First-principles data

crystal, symmetry, case, method, result
Rb4SeTe (11-20), #166, 5.8 Å film, hybrid DFT (HSE06), E_vac − E_CBM 1.43 eV
GeHfSe (100), #129, 14.7 Å film, DFT (r2SCAN), surface energy per unit area 1.28 J/m2